[HSE06] Al₂O₃ on arsenic-terminated (001) In₀.₅Ga₀.₅As, Al atom (bonded to 2 O at 1.70 to 1.85 Å and 2 As at 2.43 to 2.52 Å; 2.1 Å from the defect's centre; 0.9 Å into the amorphous Al2O3 from the interface) at an O vacancy (charge 0; 1.0 Å into the amorphous Al2O3 from the interface) in a stack (remark: one small model of the interface; the alloy is an ordered stand-in; includes a wider rearrangement of the stack): ground-state IAO charge of Al = 0.93 e
[PBEsol ΔSCF on r2SCAN+rVV10 geometries] clean Pt(111), C atom (in C6H18HfN3; bonded to 3 H and N; one of 6 alike) of the adsorbed product of the step Hf(NMe2)4 → Hf(NMe2)3* + NMe2*, coverage 0.94 per nm² (remark: its lab check passed, but had no case like this; the program warned about the relaxation's electronic state; the product may have lower forms; the hole is probably overscreened in this small cell; a charge-transfer final state, so the main line may lie higher): C 1s core-level binding energy (CLBE, Fermi-level reference, aligned to one measured peak) = 285.61 eV
[ωB97M-V//ωB97X-D3(BJ)] the gas-phase protolysis Sn(CH3)4 + PH3 → Sn(CH3)3(PH2) + CH4: Eckart-barrier tunneling enhancement factor at the highest saddle point at 100 °C = 6.4, Eckart-barrier tunneling enhancement factor at the highest saddle point at 200 °C = 2.6, Eckart-barrier tunneling enhancement factor at the highest saddle point at 300 °C = 1.9, Eckart-barrier tunneling enhancement factor at the highest saddle point at 400 °C = 1.5
[binary-encounter-Bethe (BEB) theory on G0W0 levels//ωB97X-D3(BJ)] gaseous C7F8, name: octafluorotoluene (remark: not checked against measurements): Maxwellian-averaged ionization rate coefficient at an electron temperature of 2 eV = 1.6e-16 m³/s, Maxwellian-averaged ionization rate coefficient at an electron temperature of 3 eV = 1.6e-15 m³/s, Maxwellian-averaged ionization rate coefficient at an electron temperature of 5 eV = 1.3e-14 m³/s, Maxwellian-averaged ionization rate coefficient at an electron temperature of 10 eV = 8.9e-14 m³/s
[rev-vdW-DF2] adsorbed CH₃CH₂OH on Me-amd-precovered (2.5 nm⁻²) Rh(111), 1.57 nm² cell, Me-amd: N,N'-dimethylacetamidinate (remark: this method missed its lab check on clean surfaces): chemisorption or physisorption energy (negative if bound) = -0.82 eV
[r2SCAN on HSE06 geometries] c-In₂O₃, defect pair of a Zr dopant on an In site and a vacancy on the In sublattice, charge -1, spin 1/2, on the In site with 6 O at a mean 2.18 Å and the In site with 6 O at a mean 2.19 Å, about C1 symmetry, nucleus: O with 3 In at 2.16 to 2.30 Å, with the most spin (remark: this charge is never the stable one): e²qQ/h for ¹⁷O = -12.3 MHz, N↑ − N↓ in the atom's Voronoi cell = 0.788 electrons
[r2SCAN] substitutional Ta on the W site in amorphous W₃₆Si₁₄N₅₀, mean over sites (remark: not checked against measurements; a learned potential made the glass): substitution energy relative to bulk Ta and bulk W = -1.32 eV
[r2SCAN] V_O–H pair near the SiO₂/GaN heterointerface on the polar faces, 1.2 Å into the amorphous SiO2 from interface 1, the Ga face, (0001), of GaN against SiO2 (remark: one site in one model; the passivant doesn't stay bonded at the defect; includes a wider rearrangement of the stack; the same calculation in HSE06 missed its lab check): thermodynamic charge transition level ε(+3/+1) referenced to the GaN valence band maximum = 0.99 eV
[RPBE ΔSCF on r2SCAN+rVV10 geometries] Ru(0001), with a quarter layer of O in hcp hollows (2×2), O atom (bonded to C and Si) of intact adsorbed (3-aminopropyl)triethoxysilane, coverage 0.57 per nm² (remark: its lab check passed, but had no case like this; the hole is probably overscreened in this small cell): O 1s core-level binding energy (CLBE, Fermi-level reference, aligned to one measured peak) = 532.72 eV
[r2SCAN] intergranular diffusion of Mg along the Σ5 (001) twist grain boundary of fcc Al (remark: this method missed its lab check): Ea along [310], with any defect formation energy included = 1.01 eV, Ea along [1̄30], with any defect formation energy included = 1.00 eV, activation energy in the easiest direction minus the bulk value = -0.44 eV, Ea,gb(min) − Ea,bulk + ΔE_seg = -0.69 eV
[LAK ΔSCF on r2SCAN geometries] indium gallium oxide (amorphous, 3 In per 1 Ga), In atom (with a share of the trapped electrons; neighbours O at 2.11, 2.15 and 2.17 Å; nearest metal In at 2.71 Å; 2.01 Å from the defect) at an O vacancy with one H 3.7 Å away (charge -1; as H on metal; the missing O was bonded to 2 In and 1 Ga; the metals nearest to the vacant site are In at 2.0 Å, In at 2.0 Å, In at 3.4 Å, In at 3.4 Å and In at 3.5 Å) (remark: not checked against measurements; a learned potential made the glass; metals trap two of the electrons, and in HSE06 such forms are almost never as stable as charge +1; without the cell's charged background, about 0.2 eV higher per unit of positive charge): ΔEB(In 3d) with respect to the pristine-film In average = -0.15 eV
[r2SCAN with half a core hole] amorphous In-Ga-Zn oxide (In:Ga:Zn = 1:3:2), O atom (of a hydroxyl; neighbours Ga at 1.88 Å (which has 4 O), In at 2.14 Å (5 O); H at 1.007 Å; 1.01 Å from the defect) at interstitial H (charge +1; as a hydroxyl; nearest metals Ga at 2.4 Å, In at 2.7 Å, In at 2.7 Å, Ga at 3.0 Å and Zn at 3.3 Å) (remark: such values missed their lab check; a learned potential made the glass): E_onset(with defect) − E_onset(without defect) for the same atom's O K-edge absorption = 1.80 eV, O K-edge XAS centroid shift vs. the same atom in the defect-free structure = 1.57 eV
[r2SCAN] amorphous multicomponent oxide with In, Ga and Zn cations in a mole ratio of 1:1:4, Zn atom (neighbours O at 2.00, 2.02 and 2.03 Å; H at 1.64 Å; nearest metal Zn at 2.86 Å; 1.64 Å from the defect) at interstitial H (charge -1; as H on metal; nearest metals Zn at 1.6 Å, Zn at 1.8 Å, Zn at 2.7 Å, Zn at 3.0 Å and Ga at 3.1 Å) (remark: such values missed their lab check; a learned potential made the glass; usually not the lowest form at this charge): ⁶⁷Zn quadrupole coupling C_Q (eQV_zz/h) = -18.2 MHz, EFG asymmetry parameter η = 0.33
[rev-vdW-DF2] chd adsorbed on Ir(111) precovered with 1.9 hfac per nm², 1.61 nm² cell, chd: 1,3-cyclohexadiene, hfac: hexafluoroacetylacetonate (remark: this method missed its lab check on clean surfaces): chemisorption or physisorption energy (negative if bound) = -2.50 eV
[r2SCAN+rVV10] amorphous hydrogenated carbon (a-C:H) containing 36 at.% hydrogen (C₉₆H₅₄ model), one CO2 molecule, at one cell's bottleneck, in a ring of 23 C atoms, centred 1.52 Å from the nearest atom of the undisturbed glass, closest contact O to H 1.83 Å (remark: the glass is a bond-switching model; for the intact gas, which may also react with the glass): hop length d over the migration barrier = 5.6 angstrom, maximum net displacement of a glass atom in the jump over the barrier = 0.6 angstrom, single-hop migration barrier from the shallower site (coarser settings) = 0.27 eV, hopping barrier for that one jump from its deeper minimum, using coarser settings = 1.93 eV
[r2SCAN] InGaZnO₄ in a low-density amorphous state at 5.53 g/cm³, Zn atom (bonded to 4 O; to 5 O without the defect; 3.29 Å from the defect) at interstitial H (charge +1; as a hydroxyl; nearest metals Ga at 2.3 Å, Zn at 2.3 Å, Zn at 2.7 Å, Ga at 2.8 Å and In at 3.0 Å) (remark: not checked against measurements; a learned potential made the glass; without the cell's charged background, about 0.2 eV higher per unit of positive charge; with the core hole its sign may differ): initial-state contribution to the Zn 1s binding energy shift from the average over Zn atoms in the defect-free film = 0.22 eV, initial-state ΔBE(Zn 1s) vs. the same atom without the defect = 0.21 eV
[r2SCAN on HSE06 geometries] ZnO, defect pair of an Al dopant on a Zn site and a Cu dopant on a Zn site, charge +1, spin 1/2, about Cs symmetry, nucleus: Cu with 4 O at 1.92 to 2.18 Å, part of the defect and with the most spin (remark: transition-metal guests' couplings missed their lab check; the orbital term is left out, and may be large): axial hyperfine parameter b of copper-63 (A∥ = a_iso + 2b) = -243 MHz
[r2SCAN] antiferrodistortive SrTiO₃, vanadium dopant on a Ti site, net spin 0 μB at charge +1 and 1 μB at charge 0 (remark: depends on the cell's size; may include a distortion of the host itself): total mass-weighted distortion ΔQ (+1/0) = 2.14 amu^½ Å, maximum atomic displacement between charge states +1 and 0 = 0.14 angstrom
[r2SCAN+rVV10] HfOF₂ (amorphous), ligand transfer F* + SiCl2(CH3)2 → Cl* + SiFCl(CH3)2, which hands Cl to a top Hf atom (originally bonded to 6 F), 1.39 nm² cell (remark: one site of one small amorphous model): Cl-Hf separation at the saddle point (bond formed in the reaction) = 2.46 angstrom, Si-F separation at the saddle point (bond formed in the reaction) = 1.88 angstrom, silicon-chlorine distance in the transition-state geometry, for the bond that breaks = 2.59 angstrom, fluorine-hafnium distance in the transition-state geometry, for the bond that breaks = 2.08 angstrom, lower bound on the imaginary-mode wavenumber of the transition state = 127 cm⁻¹
[binary-encounter-Bethe (BEB) theory on G0W0 levels//ωB97X-D3(BJ)] gaseous SnF4(CO), name: carbonyltetrafluorotin (remark: not checked against measurements): Maxwellian-averaged ionization rate coefficient at an electron temperature of 2 eV = 2.3e-17 m³/s, Maxwellian-averaged ionization rate coefficient at an electron temperature of 3 eV = 4.3e-16 m³/s, Maxwellian-averaged ionization rate coefficient at an electron temperature of 5 eV = 5.3e-15 m³/s, Maxwellian-averaged ionization rate coefficient at an electron temperature of 10 eV = 4.3e-14 m³/s
[HSE06] O vacancy with 2 N in place of 2 O beside it near the interface of monoclinic HfO2(001) on amorphous SiO2, 0.7 Å into the monoclinic HfO2 from interface 1 (remark: one site in one model; a metastable level; this method missed its lab check): (+1/0) charge transition level above the VBM of monoclinic HfO₂ = 2.05 eV
[HSE06] monoclinic ZrO2 (P21/c), Ge on Zr's site next to Nb on Zr's site, in its lowest form at each charge (remark: not checked against measurements): trace of the relaxation volume tensor for q = -1, EF at the VBM = 3.9 Å^3, defect relaxation volume in charge state -1 at EF = E_CBM = 4.4 Å^3, dE_f/dε_∥ ((001) biaxial strain, tension positive, charge state -1, EF = E_VBM) = -48 meV/%, dE_f/dε (uniaxial stress ∥ [100], tensile ε > 0, q = -1, EF = E_VBM) = -51 meV/%
[PBEsol on r2SCAN geometries] AlSb (F-43m), recoiling Sb atom, bonded to 4 Al, 144-atom cell at 0 K, kicked along [-0.08 -1 -0.75], 33° from pointing at a bonded neighbour, on a line that passes 0.7 Å from the Sb atom 4.3 Å ahead, one trajectory after a recoil of 24.8 eV (remark: not checked against measurements): excess potential energy ΔE_pot over the pristine lattice at the trajectory's highest-energy snapshot = 16.14 eV
[r2SCAN molecular dynamics] WSe₂ in the monolayer limit, one impact of a neutral 15 eV Ar atom, incident along the normal, aimed at a point 0.1 Å from the highest atom, which is Se, on a line that passes 0.10 Å from Se at the top and 1.81 Å from W 1.7 Å below the top, slab at 0 K, depths below the host's highest atom, negative above it (remark: one trajectory, not a mean): projectile kinetic energy Ek at time 1.3 fs = 15.01 eV, projectile kinetic energy Ek at time 8.9 fs = 14.93 eV, projectile kinetic energy Ek at time 16.6 fs = 14.10 eV, projectile kinetic energy Ek at time 25 fs = 9.26 eV, projectile kinetic energy Ek at time 31.4 fs = 2.34 eV, projectile kinetic energy Ek at time 49.9 fs = 2.09 eV
[r2SCAN+rVV10] Hf₀.₅Zr₀.₅O₂:(Mg,Ta) in the polar Pca2₁ phase, on 6.25% and 12.5% of cation sites respectively, stress-free, one quasi-random Hf13Zr13Ta4Mg2O64 cell: effective coordination number of Ta = 6.5, mean interatomic distance from Ta to its bonded neighbors = 2.041 angstrom, effective coordination number of Hf = 6.7, mean interatomic distance from Hf to its bonded neighbors = 2.127 angstrom, effective coordination number of Zr = 6.6, mean interatomic distance from Zr to its bonded neighbors = 2.137 angstrom
[r2SCAN on r2SCAN+rVV10 geometries] a vacancy of N at the 180° domain wall on (11-20) in wurtzite GaN, the armchair inversion boundary, charge +1, one defect per 114 Å² of wall (remark: not checked against measurements; uncorrected for its images' field, which can attract the wall): defect binding energy at the domain wall, where positive values favour binding = 0.298 eV, magnitude of the energy change of the defect from one domain to the other = 0.000 eV
[HSE06] α-TeO₂, Sr dopant on a Te site, with the pure elements as reservoirs (remark: not checked against measurements): defect formation energy at mid-gap = -4.57 eV, ground-state defect charge for EF − EV = Eg/2 = -2 e, E_form at the VBM (q = -2) = -0.37 eV
[B2GP-PLYP-D3(BJ)//ωB97X-D3(BJ)] gas-phase dissociative electron attachment e⁻ + SiCl3(iPr-amd) → SiCl2(iPr-amd) + Cl⁻, iPr-amd: N,N'-diisopropylacetamidinato (remark: not checked against measurements): minimum energy thermochemically required for the reaction at 0 K = 0.97 eV
[r2SCAN ΔSCF] gallium zinc oxide (amorphous, 5 Ga per 1 Zn), Ga atom (with a share of the trapped electrons; neighbours O at 1.87, 1.91 and 1.97 Å; nearest metal Ga at 2.40 Å; 1.56 Å from the defect) at an O vacancy holding one H (charge -1; as H on metal; the missing O was bonded to 3 Ga; nearest metals Ga at 1.6 Å, Ga at 1.7 Å, Ga at 2.1 Å, Ga at 3.2 Å and Ga at 3.6 Å) (remark: not checked against measurements; a learned potential made the glass; metals trap two of the electrons; without the cell's charged background, about 0.2 eV higher per unit of positive charge): ΔEB(Ga 2p) with respect to the pristine-film Ga average = -0.25 eV
[PBEsol ΔSCF on r2SCAN+rVV10 geometries] clean W(110), C atom (in C6H5S; bonded to H and 2 C, and to W of the surface; C-C 1.44 to 1.47 Å, C-surface W 2.20 Å; one of 2 alike) of reacted PhSH (split into C6H5S (on W) and H (on W)), coverage 0.88 per nm² (remark: not checked against measurements; other products may be lower): core-level C 1s binding-energy shift (relative to C bonded to H and 2 C in gaseous PhSH, C-C 1.39 Å, the higher in binding energy of 2 such, after adding the adsorbate-free surface's work function) = -1.44 eV
[r2SCAN ΔSCF on r2SCAN+rVV10 geometries] (101)-oriented α-cristobalite SiO₂ with a single-silanol surface concentration of 4.9 × 10¹⁴ cm⁻², Sn atom (in C6H18SbSi2Sn; bonded to Sb, and to O of the surface) of the adsorbed product of the step O-SnCl* + Sb(SiMe3)3 → O-Sn(Sb(SiMe3)2)* + SiMe3Cl (earlier: SnCl2 binds at O-H and loses Cl as HCl), coverage 0.61 per nm² (remark: not checked against measurements; the product may have lower forms; less sure, as electrons probably drifted into a level that the hole pulls down): XPS chemical shift of Sn 3d5/2 vs. Sn bonded to 2 Cl in SnCl₂(g) = -2.55 eV, core-hole screening part of the Sn 3d5/2 CLS relative to Sn coordinated to 2 Cl in an isolated SnCl₂ molecule = -1.48 eV
[rev-vdW-DF2//r2SCAN+rVV10] H-terminated Si(100)-(2×1) (one H per dimer atom), etch step (*Si)2(*SiH)SiBr + Br2(g) → (*Si)(*SiH)SiBr2 + *SiBr (Br2 breaking the Si-Si back bond), 1.18 nm² cell (remark: not checked against measurements): binding energy of the reactant to the surface (negative if bound) = -0.42 eV, energy change on forming the product from the separated reactants = -0.88 eV